Computed values

formula & space group & case & functional & remark & result \\
\hline
clean W(110) & - & Cl atom (in Cl2MoO; bonded to Mo, and to 2 W of the surface) of the adsorbed product of the step MoO2Cl2 → MoOCl2* + O*, coverage 0.88 per nm² & PBEsol ΔSCF on r2SCAN+rVV10 geometries & its lab check passed, but had no case like this; the product may have lower forms & binding energy of the Cl 2p3/2 photoemission line (zero at the Fermi level, calibrated using one measured line) 199.03 eV \\
RhAl & Pm-3m, cubic & Ta substituting for Al at the (110) antiphase boundary, with a shift of 1/2[1-11], after sliding sideways from the ideal structure & PBEsol on r2SCAN geometries & not checked against measurements & segregation energy at the site closest to the fault plane (negative = bound) -0.895 eV \\
adsorbate-free Si(100) with buckled Si-Si dimers in a p(2×2) arrangement & - & C atom (in C6H15O3Si; bonded to H, O and C, and to Si of the surface) of reacted Si(OEt)4 (split into C6H15O3Si (on Si) and C2H5O (on Si)), coverage 0.85 per nm² & HSE06 ΔSCF on r2SCAN+rVV10 geometries & its lab check passed, but had no case like this; other products may be lower & binding energy E_b of the carbon 1s level with respect to the vacuum level of the surface without adsorbates (calibrated to one measured line) 291.27 eV \\
free-standing HfO2 slab (parent phase: monoclinic P21/c, orientation: (001), cation layers: 6) & - & 2×1 cell, bare, doped with 1 Ti for Hf per 53 Å² cell, dopants in the outermost cation layer & r2SCAN on r2SCAN+rVV10 geometries & the same calculation in r2SCAN+rVV10 missed its lab check & Ti segregation energy relative to the film centre (negative if favourable) -0.571 eV per Ti \\
surface reaction CH2C(C)CH2_ads → CH2C(C)CH_ads + H_ads on single-crystal Ru(10-11) & - & - & optB88-vdW//rev-vdW-DF2 & the same calculation in rev-vdW-DF2 missed its lab check & activation energy (E_a) relative to the adsorbed reactant state 0.66 eV \\
amorphous SiO2 with 4.1 OH/nm² & - & HfCl4 adsorbed on a full inhibitor layer of dichlorodimethylsilane (bound by SiMe2Cl2 + H* → SiC2H6Cl* + HCl; 2.8 per nm²), 1.45 nm² cell & r2SCAN+rVV10 & not checked against measurements; one patch of a glass that a learned potential made; the slab has a lower form & E_ads of the molecule (negative = bound) -0.47 eV \\
free-standing (110) slab of tetragonal (P42/nmc) Hf0.5Zr0.5O2 with 6 cation layers & - & indexed on a 3.6 × 3.6 × 5.2 Å cell, Hf and Zr in alternate planes, with 1 × (3 O replaced by 2 N) on each face per 26 Å² cell & HSE06 on r2SCAN+rVV10 geometries & not checked against measurements & E_rel of the parent crystal (reference: bulk monoclinic P21/c) 124.8 meV per cation \\
gas-phase dissociative ionization e⁻ + SrCp2 → SrCp⁺ + Cp + 2 e⁻ & - & - & PBE0-D3(BJ)//ωB97X-D3(BJ) & not checked against measurements & thermochemical onset at 0 K 8.57 eV \\
gas-phase dissociation Hdmamp⁺ → CH2NMe2 + (CH3)2COH⁺ & - & parent molecule: 1-dimethylamino-2-methyl-2-propanol & ωB97M-V//ωB97X-D3(BJ) & not checked against measurements & ΔE_diss(0 K) 1.83 eV \\
a-In–Ga–Zn–O with cation ratio In:Ga:Zn = 3:1:1 & - & O atom (bonded to 1 In, 1 Ga and 1 Zn; 3.38 Å from the defect) at an O vacancy (charge 0; the missing O was bonded to 1 In and 3 Zn; nearest metals In at 1.2 Å, Zn at 2.0 Å, Zn at 2.4 Å, Zn at 2.8 Å and Zn at 3.3 Å) & HSE06 on r2SCAN geometries & such values missed their lab check; a learned potential made the glass & ¹⁷O quadrupolar coupling constant C_Q 4.62 MHz \\
bare TiSi2 (001) substrate (C54 phase) & - & As atom (in AsH2; bonded to 2 H, and to Si and Ti of the surface) of reacted AsH3 (split into AsH2 (on Si and Ti) and H (on Si and Ti)), coverage 0.64 per nm² & RPBE ΔSCF on r2SCAN+rVV10 geometries & not checked against measurements; the thin slab distorts; the surface is metastable, as it has a lower form; other products may be lower & ΔE_B(As 3d5/2) relative to As bound to 3 H in AsH3(g), with the adsorbate-free work function φ added to the Fermi-referenced E_B -3.44 eV \\
InGaZnO4 & P2/m & W on In's site next to a vacancy of Zn, Ga and Zn ordered in rows, charge +2, spin 1/2, on the In site with 6 O at a mean 2.19 Å, about C1 symmetry, nucleus: Ga with 4 O at 1.85 to 1.88 Å, 2.54 Å from the atom with the most spin & r2SCAN on HSE06 geometries & not fully relaxed & ⁶⁹Ga quadrupole coupling constant 13.4 MHz; N↑ − N↓ in the atom's Voronoi cell -0.005 electrons \\
gas-phase ion-pair formation e⁻ + ZnCl2(py) → ZnCl2⁻ + pyridine⁺ + e⁻ & - & py: pyridine & B2GP-PLYP-D3(BJ)//ωB97X-D3(BJ) & not checked against measurements & thermochemical onset at 0 K 9.20 eV \\
gas-phase reaction BMe2(OtBu) → BMe2(OH) + Me2C=CH2 & - & - & transition-state theory on CCSD(T)//PBE0-D3(BJ) & not checked against measurements & log10[k∞(200 °C)/s⁻¹] -12.1; log10[k∞(300 °C)/s⁻¹] -7.5; log10[k∞(400 °C)/s⁻¹] -4.3 \\
originally adsorbate-free Ge(100) with buckled dimer rows in p(2×2) order, with 1.6 Cl nm⁻² added by adsorption & - & removal of one surface atom as GeCl2(g), 1.28 nm² cell & rev-vdW-DF2//r2SCAN+rVV10 & not checked against measurements; an upper bound & ΔE_removal at the most favorable site found, with any ligands drawn from the surface 2.89 eV \\
h-BN & P63/mmc & vacancy of B next to a vacancy of N, at the measured lattice, charge -1, spin 1/2, about C2v symmetry & DD-PBE0 on HSE06 geometries & - & summed spin population Σρ(B) 0.01 electrons; summed spin population Σρ(N) 0.99 electrons \\